According to transition-state theory on optB88-vdW//r2SCAN+rVV10, the reaction Hf(NMe2)4 → HfC8H24N4(H)* (in which the surface's O-H bond parts, with what it took from the surface in brackets; Hf(NMe2)4 = tetrakis(dimethylamido)hafnium) at a full inhibitor layer of octylphosphonic acid (bound by OctPO3H2 + OH* → PC8H17O3* + H* + H2O; 5.0 per nm²) on amorphous HfO2 with 6.7 OH per 100 Å² of surface (1.19 nm² cell, gas at 10 Pa) (remark: not checked against measurements; from a constrained structure, not a true saddle; one patch of a glass that a learned potential made; the final products' energy is unknown; the reference layer relaxed to a lower form; with estimated vibrations) has a log10 of the net turnover frequency in s⁻¹ at 150 °C, neglecting competing reactions of -122.5, a log10 of the net turnover frequency in s⁻¹ at 250 °C, neglecting competing reactions of -100.2 and a log10 of the net turnover frequency in s⁻¹ at 350 °C, neglecting competing reactions of -84.9.
According to r2SCAN+rVV10, SiH2I2 adsorbed on a full inhibitor layer of (dimethylamino)trimethylsilane (bound by SiMe3(NMe2) + H* → SiC3H9* + C2H7N; 2.8 per nm²), less one molecule per cell, on amorphous SiO2 with 4.1 OH per 100 Å² of surface (1.45 nm² cell) (remark: one patch of a glass that a learned potential made; the slab has a lower form) has a d_min(I_molecule–Si_surface) of 4.01 Å, a height of the precursor Si atom above the topmost heavy atom of the undisturbed layer of 0.3 Å and a total Bader charge of the adsorbed molecule of 0.04 e.
At the transition-state theory on rev-vdW-DF2//r2SCAN+rVV10 level, the reaction CoCp2 → C10H9Co* + H* (by C-H scission; CoCp2 = bis(cyclopentadienyl)cobalt) at a full inhibitor layer of acetylacetone (enol) (bound by Hacac → C5H7O2* + ½ H2; 2.5 per nm²), less one molecule per cell, on bare Ru(0001) (1.57 nm² cell, gas at 10 Pa) (remark: not checked against measurements; assumes that the H is carried off; with estimated vibrations) shows a log10 of the net turnover frequency in s⁻¹ at 150 °C, neglecting competing reactions of 4.3, a log10 of the net turnover frequency in s⁻¹ at 250 °C, neglecting competing reactions of 4.2 and a log10 of the net turnover frequency in s⁻¹ at 350 °C, neglecting competing reactions of 4.2.
According to r2SCAN+rVV10, the reaction MoO2Cl2 → MoO2Cl* + Cl* at a full inhibitor layer of (dimethylamino)trimethylsilane (bound by SiMe3(NMe2) → SiC5H14N* + ½ H2; 1.9 per nm²) on clean (110) surface of copper (1.08 nm² cell) (remark: not checked against measurements; the top may be a constrained point on the way into the layer) has an energy of the transition state with respect to the separated reactants of -0.73 eV.
According to transition-state theory on r2SCAN+rVV10, tetrakis(dimethylamido)hafnium adsorbed on a full inhibitor layer of diethyl disulfide (bound by Et2S2 → 2 C2H5S*; 2.7 per nm²) on bare W(110) (1.48 nm² cell) (remark: not checked against measurements; with estimated vibrations) has a base-10 logarithm of the rate constant for desorption of the intact molecule in s⁻¹ at 150 °C of 11.8.
According to optB88-vdW//r2SCAN+rVV10, an inhibitor layer of (dimethylamino)dimethyl(octyl)silane (bound by SiMe2(nOct)(NMe2) → SiC12H28N* + ½ H2) on bare TiN(100) (1.78 nm² cell) (remark: r2SCAN+rVV10 missed its lab check on layers' densities and losses; this layer may not form) has a reaction energy per additional molecule on increasing the coverage from 0 to 0.6 nm⁻² of -1.23 eV.
According to ωB97M-V//r2SCAN+rVV10, the reaction N-H* + Si(NCO)4 → N-Si(NCO)3* + HNCO on a-Si3N4 with 4.3 NH2/nm² and 4.3 NH/nm² (1.16 nm² cell) (remark: not checked against measurements; its edge-sharing tetrahedra may be unusually reactive; one patch of a glass that a learned potential made; the slab has a lower form) has an E(adsorbed products) − E(separated reactants) of -1.49 eV, a net reaction energy with reactants and products at infinite separation of -0.92 eV and an energy of desorption of the volatile product of 0.57 eV.
According to rev-vdW-DF2//r2SCAN+rVV10, the reaction [C4H9S]* + MoO2Cl2 → Cl* + [C4H9S]MoO2Cl at a full inhibitor layer of butanethiol (bound by BuSH → C4H9S* + ½ H2; 5.0 per nm²), less one molecule per cell, on Mo(110), with half a layer of O in threefold hollows (2×1) (1.82 nm² cell) (remark: not checked against measurements; the reference layer relaxed to a lower form) has an E(adsorbed products) − E(separated reactants) of -0.59 eV.
According to transition-state theory on r2SCAN+rVV10, the reaction Ru(EtCp)2 → C14H17Ru* + H* (by C-H scission; Ru(EtCp)2 = bis(ethylcyclopentadienyl)ruthenium) at a full inhibitor layer of butylphosphonic acid (bound by BuPO3H2 → PC4H10O3* + ½ H2; 5.4 per nm²), less one molecule per cell, on bare Co(0001) (1.47 nm² cell, gas at 10 Pa) (remark: not checked against measurements; assumes that the H is carried off; with estimated vibrations) has a log10 of the net turnover frequency in s⁻¹ at 150 °C, neglecting competing reactions of -19.2, a log10 of the net turnover frequency in s⁻¹ at 250 °C, neglecting competing reactions of -15.8 and a log10 of the net turnover frequency in s⁻¹ at 350 °C, neglecting competing reactions of -13.4.